Simulation summary

Compound  System  Theory  Remark  Quadrupole coupling C_Q of ¹⁷O [MHz]
amorphous InGaZnO4 (cooled at 3 K/ps)  O atom (bonded to 1 In and 2 Zn at 1.89 to 2.09 Å), defect-free, quenched sample 1  LAK on r²SCAN geometries  such values missed their lab check; a learned potential made the glass  3.15